Calculated properties

| formula | system | functional | result | experiment |
|---|---|---|---|---|
| rorisite (CaFCl) | biaxially strained by -3% in the (001) plane | DFT-PBEsol | elastic strain energy 8.412 meV/atom; mean biaxial stress (tension positive) -2.584 GPa | - |
| D022 titanium trialuminide | - | DFT-r2SCAN | room-temperature resistivity 9.5 μΩ·cm | TiAl3 (I4/mmm): resistivity 20 μΩ cm (film, approximate value) |